DFT-r2SCAN run on orthorhombic Nb₃GaN (Cmcm, #63) finished: bare intraband plasma frequency ħω_p = 3.75 eV, smallest eigenvalue of the unscreened plasma frequency tensor = 3.11 eV, lowest plasmon frequency = 20.04 eV, solar absorptance at zero transmittance = 42 %, T_vis of a 10 nm film = 18 %, hyperbolic bandwidth = 0.00 eV
DFT-r2SCAN run on Ni3AsS (Pmc21) finished: bare intraband plasma frequency ħω_p = 3.17 eV, smallest eigenvalue of the unscreened plasma frequency tensor = 2.47 eV, lowest plasmon frequency = 20.68 eV, plasmonic quality factor −ε1/ε2 at 633 nm = 0.21, solar absorptance at zero transmittance = 42 %, T_vis of a 10 nm film = 28 %
DFT-r2SCAN run on orthorhombic Hf₃Nb₃Al₂ (Pmmm, #47) finished: bare intraband plasma frequency ħω_p = 3.52 eV, smallest eigenvalue of the unscreened plasma frequency tensor = 2.98 eV, lowest plasmon frequency = 17.51 eV, solar absorptance at zero transmittance = 40 %, T_vis of a 10 nm film = 18 %, hyperbolic bandwidth = 0.00 eV
DFT-r2SCAN run on tetragonal Ca₃YMg₄ (P4/mmm, #123) finished: bare intraband plasma frequency ħω_p = 4.39 eV, smallest eigenvalue of the unscreened plasma frequency tensor = 3.93 eV, lowest plasmon frequency = 10.20 eV, plasmonic quality factor −ε1/ε2 at 633 nm = 0.59, solar absorptance at zero transmittance = 35 %, T_vis of a 10 nm film = 41 %
DFT-r2SCAN run on tetragonal Na₃Hg₂ (P4₂/mnm, #136) finished: bare intraband plasma frequency ħω_p = 4.05 eV, smallest eigenvalue of the unscreened plasma frequency tensor = 3.31 eV, lowest plasmon frequency = 7.25 eV, plasmonic quality factor −ε1/ε2 at 633 nm = 2.9, solar absorptance at zero transmittance = 22 %, T_vis of a 10 nm film = 62 %
DFT-r2SCAN run on trigonal Ba₃AlSn₂O₉ (P3̄m1, #164) finished: bare intraband plasma frequency ħω_p = 1.30 eV, smallest eigenvalue of the unscreened plasma frequency tensor = 1.16 eV, lowest plasmon frequency = 0.94 eV, photon-energy span of the clear window above the plasmon = 0.24 eV, solar absorptance at zero transmittance = 87 %, T_vis of a 10 nm film = 97 %
DFT-r2SCAN run on tetragonal LaScAu₄ (P4/mmm, #123) finished: bare intraband plasma frequency ħω_p = 4.21 eV, lowest plasmon frequency = 10.93 eV, plasmonic quality factor −ε1/ε2 at 633 nm = 0.08, solar absorptance at zero transmittance = 45 %, T_vis of a 10 nm film = 32 %, hyperbolic bandwidth = 0.00 eV
DFT-r2SCAN run on orthorhombic Nb₄Rh (Fmmm, #69) finished: bare intraband plasma frequency ħω_p = 5.86 eV, smallest eigenvalue of the unscreened plasma frequency tensor = 4.74 eV, lowest plasmon frequency = 10.71 eV, plasmonic quality factor −ε1/ε2 at 633 nm = 0.49, solar absorptance at zero transmittance = 30 %, T_vis of a 10 nm film = 21 %
DFT-r2SCAN run on hexagonal Ba₅In₅Si (P6̄m2, #187) finished: bare intraband plasma frequency ħω_p = 1.92 eV, smallest eigenvalue of the unscreened plasma frequency tensor = 1.63 eV, lowest plasmon frequency = 9.62 eV, solar absorptance at zero transmittance = 47 %, T_vis of a 10 nm film = 26 %, hyperbolic bandwidth = 0.00 eV
DFT-r2SCAN run on rhombohedral BaNiIr₂ (R3̄m, #166) finished: bare intraband plasma frequency ħω_p = 2.89 eV, smallest eigenvalue of the unscreened plasma frequency tensor = 0.44 eV, lowest plasmon frequency = 9.25 eV, plasmonic quality factor −ε1/ε2 at 633 nm = 0.17, solar absorptance at zero transmittance = 43 %, T_vis of a 10 nm film = 26 %
DFT-r2SCAN run on hexagonal ScHf₃ (P6₃/mmc, #194) finished: bare intraband plasma frequency ħω_p = 3.20 eV, smallest eigenvalue of the unscreened plasma frequency tensor = 3.08 eV, lowest plasmon frequency = 8.43 eV, solar absorptance at zero transmittance = 44 %, T_vis of a 10 nm film = 19 %, hyperbolic bandwidth = 0.00 eV
DFT-r2SCAN run on tetragonal MgPd₇Si₂ (I4/mmm, #139) finished: bare intraband plasma frequency ħω_p = 4.21 eV, lowest plasmon frequency = 15.59 eV, plasmonic quality factor −ε1/ε2 at 633 nm = 0.34, solar absorptance at zero transmittance = 37 %, T_vis of a 10 nm film = 25 %, hyperbolic bandwidth = 0.00 eV
DFT-r2SCAN run on Heusler DyPd₂Sn finished: bare intraband plasma frequency ħω_p = 4.52 eV, lowest plasmon frequency = 12.96 eV, plasmonic quality factor −ε1/ε2 at 633 nm = 0.42, solar absorptance at zero transmittance = 43 %, T_vis of a 10 nm film = 40 %, absorptive part ε2 of the interband dielectric function averaged from 800 to 2500 nm = 30
DFT-r2SCAN run on tetragonal Ti₂Ni₂GeSb (I4̄2d, #122) finished: bare intraband plasma frequency ħω_p = 2.84 eV, smallest eigenvalue of the unscreened plasma frequency tensor = 2.64 eV, lowest plasmon frequency = 16.88 eV, solar absorptance at zero transmittance = 55 %, T_vis of a 10 nm film = 19 %, hyperbolic bandwidth = 0.00 eV
DFT-r2SCAN run on orthorhombic HfTiSi₂ (Pmn2₁, #31) finished: bare intraband plasma frequency ħω_p = 2.58 eV, lowest plasmon frequency = 18.91 eV, solar absorptance at zero transmittance = 45 %, T_vis of a 10 nm film = 27 %, hyperbolic bandwidth = 0.00 eV, absorptive part ε2 of the interband dielectric function averaged from 800 to 2500 nm = 40
DFT-r2SCAN run on cubic Ra₂PtCmO₆ (Fm3̄m, #225) finished: bare intraband plasma frequency ħω_p = 1.39 eV, lowest plasmon frequency = 19.66 eV, solar absorptance at zero transmittance = 81 %, T_vis of a 10 nm film = 91 %, absorptive part ε2 of the interband dielectric function averaged from 800 to 2500 nm = 4.6
DFT-r2SCAN run on tetragonal YFeCoB₂ (I4̄m2, #119) finished: bare intraband plasma frequency ħω_p = 2.46 eV, smallest eigenvalue of the unscreened plasma frequency tensor = 1.94 eV, lowest plasmon frequency = 18.02 eV, solar absorptance at zero transmittance = 51 %, T_vis of a 10 nm film = 36 %, hyperbolic bandwidth = 0.00 eV
DFT-r2SCAN run on monoclinic CaWB₃ (P2₁/m, #11) finished: bare intraband plasma frequency ħω_p = 3.52 eV, smallest eigenvalue of the unscreened plasma frequency tensor = 2.89 eV, lowest plasmon frequency = 19.69 eV, solar absorptance at zero transmittance = 48 %, T_vis of a 10 nm film = 26 %, hyperbolic bandwidth = 0.00 eV
DFT-r2SCAN run on cubic NiZnGe (F4̄3m, #216) finished: bare intraband plasma frequency ħω_p = 8.15 eV, lowest plasmon frequency = 16.33 eV, plasmonic quality factor −ε1/ε2 at 633 nm = 0.58, solar absorptance at zero transmittance = 28 %, T_vis of a 10 nm film = 40 %, absorptive part ε2 of the interband dielectric function averaged from 800 to 2500 nm = 14
DFT-r2SCAN run on ScNi5 (F-43m) finished: bare intraband plasma frequency ħω_p = 3.19 eV, lowest plasmon frequency = 9.37 eV, plasmonic quality factor −ε1/ε2 at 633 nm = 0.43, solar absorptance at zero transmittance = 34 %, T_vis of a 10 nm film = 22 %, absorptive part ε2 of the interband dielectric function averaged from 800 to 2500 nm = 61
DFT-r2SCAN run on tetragonal La₂Rh₃ZnSn₄ (P4̄m2, #115) finished: bare intraband plasma frequency ħω_p = 4.00 eV, smallest eigenvalue of the unscreened plasma frequency tensor = 2.64 eV, lowest plasmon frequency = 13.61 eV, plasmonic quality factor −ε1/ε2 at 633 nm = 0.27, solar absorptance at zero transmittance = 43 %, T_vis of a 10 nm film = 36 %
DFT-r2SCAN run on orthorhombic Sr₆MgAg₅ (Immm, #71) finished: bare intraband plasma frequency ħω_p = 4.55 eV, smallest eigenvalue of the unscreened plasma frequency tensor = 4.26 eV, lowest plasmon frequency = 7.01 eV, plasmonic quality factor −ε1/ε2 at 633 nm = 0.11, solar absorptance at zero transmittance = 38 %, T_vis of a 10 nm film = 44 %
DFT-r2SCAN run on Mg2Ir5InB2 (P4/mbm) finished: bare intraband plasma frequency ħω_p = 4.63 eV, smallest eigenvalue of the unscreened plasma frequency tensor = 3.91 eV, lowest plasmon frequency = 20.81 eV, solar absorptance at zero transmittance = 46 %, T_vis of a 10 nm film = 27 %, hyperbolic bandwidth = 0.00 eV
DFT-r2SCAN run on Sc2Ru3Si5 (Ibam) finished: bare intraband plasma frequency ħω_p = 1.60 eV, smallest eigenvalue of the unscreened plasma frequency tensor = 0.92 eV, lowest plasmon frequency = 20.08 eV, solar absorptance at zero transmittance = 53 %, T_vis of a 10 nm film = 25 %, hyperbolic bandwidth = 0.00 eV
DFT-r2SCAN run on monoclinic Sc₅AsS₅ (C2/m, #12) finished: bare intraband plasma frequency ħω_p = 3.69 eV, smallest eigenvalue of the unscreened plasma frequency tensor = 3.18 eV, lowest plasmon frequency = 1.48 eV, photon-energy span of the clear window above the plasmon = 0.00 eV, solar absorptance at zero transmittance = 64 %, T_vis of a 10 nm film = 75 %
DFT-r2SCAN run on hexagonal Ti₃Ni₂IrAl₃ (P6̄2m, #189) finished: bare intraband plasma frequency ħω_p = 2.23 eV, smallest eigenvalue of the unscreened plasma frequency tensor = 1.30 eV, lowest plasmon frequency = 17.60 eV, solar absorptance at zero transmittance = 45 %, T_vis of a 10 nm film = 18 %, hyperbolic bandwidth = 0.00 eV
DFT-r2SCAN run on monoclinic MgAu₈Ge₂ (C2/m, #12) finished: bare intraband plasma frequency ħω_p = 5.15 eV, smallest eigenvalue of the unscreened plasma frequency tensor = 4.68 eV, plasmonic quality factor −ε1/ε2 at 633 nm = 0.99, solar absorptance at zero transmittance = 25 %, T_vis of a 10 nm film = 23 %, hyperbolic bandwidth = 0.00 eV
DFT-r2SCAN run on monoclinic Ni₄Ge₃Si (Pm, #6) finished: bare intraband plasma frequency ħω_p = 5.19 eV, smallest eigenvalue of the unscreened plasma frequency tensor = 4.69 eV, lowest plasmon frequency = 19.42 eV, solar absorptance at zero transmittance = 44 %, T_vis of a 10 nm film = 21 %, hyperbolic bandwidth = 0.00 eV
DFT-r2SCAN run on monoclinic Ca₈Cu₂Al (C2/m, #12) finished: bare intraband plasma frequency ħω_p = 2.38 eV, smallest eigenvalue of the unscreened plasma frequency tensor = 2.17 eV, lowest plasmon frequency = 9.56 eV, plasmonic quality factor −ε1/ε2 at 633 nm = 0.88, solar absorptance at zero transmittance = 33 %, T_vis of a 10 nm film = 45 %
DFT-r2SCAN run on Ca2Au3AlGe4 (P-4m2) finished: bare intraband plasma frequency ħω_p = 4.46 eV, smallest eigenvalue of the unscreened plasma frequency tensor = 2.44 eV, lowest plasmon frequency = 14.23 eV, solar absorptance at zero transmittance = 44 %, T_vis of a 10 nm film = 25 %, hyperbolic bandwidth = 0.00 eV
DFT-r2SCAN run on hexagonal Ca₅InAl₅ (P6̄m2, #187) finished: bare intraband plasma frequency ħω_p = 2.98 eV, lowest plasmon frequency = 11.90 eV, plasmonic quality factor −ε1/ε2 at 633 nm = 0.21, solar absorptance at zero transmittance = 41 %, T_vis of a 10 nm film = 27 %, hyperbolic bandwidth = 0.00 eV
DFT-r2SCAN run on tetragonal ZrAg₂Zn₃ (P4/mmm, #123) finished: bare intraband plasma frequency ħω_p = 5.67 eV, smallest eigenvalue of the unscreened plasma frequency tensor = 4.40 eV, lowest plasmon frequency = 12.94 eV, plasmonic quality factor −ε1/ε2 at 633 nm = 1.1, solar absorptance at zero transmittance = 31 %, T_vis of a 10 nm film = 39 %